{"formula": "rhombohedral TiTaCSi", "sg": "R3m", "xc": "SCAN", "remark": "doubtful: it includes the strain energy of another functional's geometry", "enthalpy of formation [eV atom⁻¹]": -0.59}
{"formula": "rhombohedral CoCu2Al2", "sg": "R3m", "xc": "PET-OMat-S (machine-learned potential)", "enthalpy of formation [eV atom⁻¹]": -0.01}
{"formula": "rock salt hafnium nitride", "xc": "RPBE", "enthalpy of formation [eV atom⁻¹]": -1.49, "measured": "formation enthalpy -369.3 kJ/mol, or -1.914 eV/atom (298 K)"}
{"formula": "tetragonal ordered HgSnSe0.5Te1.5", "sg": "P4/mmm", "xc": "MACE-MPA-0 (machine-learned potential)", "enthalpy of formation [eV atom⁻¹]": -0.20}